At the hybrid DFT (HSE06) level, a Ga atom (bonded to 3 N at 1.88 Å; 2.0 Å from the defect's centre; 6.0 Å into the GaN from the interface at the N face (000-1) of GaN) at interstitial H (charge +1; 5.0 Å into the GaN from the interface at the Ga face (0001) of GaN) in a stack of pseudomorphic Al0.25Ga0.75N on GaN(0001) (remark: one small model of the interface; the alloy is an ordered stand-in) shows a ground-state intrinsic atomic orbital (IAO) charge on the gallium atom of 0.86 e.